Computed values

crystal & symmetry & functional & mean atomic volume [Å³/atom] \\
\hline
Er$_{2}$Ru$_{2}$Pb & Cmmm, No. 65 & r2SCAN & 22.6 \\